DFT results

rhombohedral BrSbSr2 (11-20) (R-3m) (t_film = 9.5 Å) was studied in HSE12, where its computed electronic band gap equals 1.65 eV.

Si substituting for Sn in CdSnPSb (I212121) (1 in 8) was studied in HSE12+SOC, where its computed largest spacing between adjacent energy levels near the Fermi level equals 0.560 eV and its computed energy of the lowest unoccupied state relative to the highest occupied state equals 0.560 eV.

tetragonal Hf3IrMn2 (110) (P4/mmm) (t_film = 8.9 Å) was studied in DFT-HSE06, where its total magnetic moment per atom equals 0.54 μB/atom.

Within r2SCAN+D3(BJ), triclinic Nb3Se4Te2 (P1) is found to have a computed electronic band gap of 0.00 eV.

A neutral Se self-interstitial (Se(i)) in triclinic Cr2MnSe4 (P-1) (calculated in a cell of 28 atoms) was studied in DFT-PBEsol, where its computed energy of the lowest unoccupied state relative to the highest occupied state equals 0.000 eV.

Within MVS, a (100) surface slab of IrSn4 (approximately 13 Å thick) is found to have a WF of 4.31 eV.

rhombohedral Al2CuNi (11-20) (R3m) (t_film = 8.2 Å) was studied in DFT-PBEsol, where its WF equals 4.31 eV.

Within HISS, tetragonal MoPt14V (P4/mmm) is found to have an average DOS within approximately ±0.4 eV of the Fermi level of 0.519 states/eV per atom, a spin polarisation near the Fermi level of -21.06 % and a max. atomic spin moment m_s of 2.026 μB.

Within DFT-r2SCAN, tetragonal GaPd2SnSr (100) (P4/nmm) (t_film = 4.6 Å) is found to have an average distance from each atom to its closest neighbor of 2.651 Å, a film thickness (nucleus to nucleus) of 2.881 Å and a shortest interatomic distance of 2.483 Å.

Sb substituting for Se (site 3 of 4) in Cd5ZnS2Se4 (Cm) (1 in 12) was studied in DFT-r2SCAN, where its a-axis lattice constant equals 15.80 Å, its b equals 4.156 Å, its length of lattice vector c equals 10.18 Å, its mean dopant–neighbour distance over the 4 closest atoms equals 2.707 Å and its lattice volume change on a per-atom basis equals 1.023 %.

Hg substituting for Zn in TaRh2Zn (I4/mmm) (1 in 8) was studied in DFT-PBEsol, where its substitutional energy equals 1.12 eV.

HfTaMnAu9 (I4/mmm) was studied in N12, where its average DOS within approximately ±0.4 eV of the Fermi level equals 1.051 states/eV per atom, its spin polarisation near the Fermi level equals -21.11 % and its max. atomic spin moment m_s equals 3.977 μB.

Within DFT-PBEsol, tetragonal Mo5V4 (I4/mmm) (remark: without LO-TO splitting) is found to have an ω_max(Γ) of 303 cm⁻¹.

Within vdW-DF2, a Pd-for-Rh substitution (PdRh) (next to 4 Mg and 4 Y) in trigonal MgRh3Y2 (P-3m1) (1 out of 18) is found to have an average DOS within approximately ±0.4 eV of the Fermi level of 0.363 states/eV per atom.

A neutral In vacancy defect (VIn) in hexagonal C2GeInTi4 (P-6m2) (calculated in a cell of 32 atoms) was studied in DFT-HSE06, where its average DOS within approximately ±0.4 eV of the Fermi level equals 0.380 states/eV per atom.

A neutral Ga vacancy (site 2 of 3) in Ga3AlN4 (R3m) (32-atom cell, from the pure elements) was studied in DFT-PBEsol, where its E_form equals 7.42 eV.

Mg substituting for Zn in Zn2SiO4 (I-42d) (1 in 8) was studied in PET-OMat-S (machine-learned potential), where its substitutional energy equals -2.66 eV.

A neutral Ti vacancy (site 2 of 4) in Ti3NbC2N2 (Pm) (32-atom cell) was studied in r2SCAN+SOC, where its average DOS within approximately ±0.4 eV of the Fermi level equals 0.287 states/eV per atom.

Within MACE-MPA-0 (machine-learned potential), a neutral Al-on-La antisite (AlLa) in tetragonal AlGe2LaTi (I-4m2) (25-atom supercell, referenced to the pure elements) is found to have an E_form of 3.42 eV.

Within BEEF-vdW, a neutral Nb-on-V antisite in TiNbVSn (F-43m) (32-atom cell) (remark: doubtful: the moment doesn't fit the electron count, so bands are partly filled on this k-mesh) is found to have a total spin magnetic moment of the cell of 0.642 μB and a max. atomic spin moment m_s of 1.094 μB.

Within r2SCAN+rVV10, a Mg-for-In substitution (MgIn) in rhombohedral Ag5In (R3m) (1 out of 4) (remark: doubtful) is found to have an average DOS within approximately ±0.4 eV of the Fermi level of 0.256 states/eV per atom.

tetragonal Fe2PtTa (100) (I-4m2) (t_film = 5.6 Å) was studied in DFT-HSE06, where its WF equals 4.55 eV.

Within WC, tetragonal ordered In0.2Al0.8Sb (100) (I-4m2) (t_film = 8.8 Å) is found to have an electron affinity of 3.94 eV.

Within DFT-PBEsol, rhombohedral Cu2Mg2Sn2Sr (R-3m) is found to have a C33 of 77.08 GPa, a C44 of 29.59 GPa, a ν_H of 0.184, an isotropic aggregate V_P of 4.114 km s⁻¹, a shear sound speed (polycrystalline) of 2.560 km s⁻¹ and an elastic Debye temperature θ_D of 300.2 K.